compound & system & theory & remark & result \\
\hline
interstitial H near the interface of GeO2 on Ge(110) & 4.8 Å into the amorphous GeO2 from interface 2, bonded to 1 O at charge +1, bonded to 1 O at charge -1 & r2SCAN & one site in one model; a metastable level in HSE06; the H stays a proton, with its electrons on the stack's own atoms; its depth differs with its charge; the same calculation in HSE06 missed its lab check & E(0/-1) − EV, with EV of Ge 0.21 eV \\
V_O–2H complex near the Al2O3/Ge(001) interface & d = 0.4 Å from interface 1 (upper Ge(001)/a-Al2O3 interface) into amorphous Al2O3 & r2SCAN & one site in one model; one charge is only metastable; the same calculation in HSE06 missed its lab check & E(-1/-2) − EV, with EV of Ge 0.56 eV \\
near-interfacial V_Ge center in a HfO2-on-Ge(001) stack & in Ge, 3.2 Å from interface 1 (upper Ge(001) face in contact with HfO2), site coordinated by 4 Ge & HISS & one site in one model; includes a wider rearrangement of the stack; an unsure charge correction; the same calculation in HSE06 missed its lab check & E(+4/+3) − EV, with EV of Ge 0.01 eV; E(+3/+2) − EV, with EV of Ge 0.22 eV; E(+2/+1) − EV, with EV of Ge 0.71 eV \\
H interstitial near the SiO2–Ge(001) interface & distance to interface 2 = 1.0 Å, in a-SiO2, CN(O) = 1 at q = +1, CN(Ge) = 1 at q = -1 & TASK & one site in one model; a metastable level in HSE06; the H stays a proton, with its electrons on the stack's own atoms; the same calculation in HSE06 missed its lab check & E(+1/0) − EV, with EV of Ge 0.65 eV \\